First-principles data

Fe4O5 (Cmcm) by r2SCAN+U -> μ₀M (noncollinearity allowed) 0.00 T, net moment per magnetic atom from an unconstrained noncollinear calculation 0.00 μ_B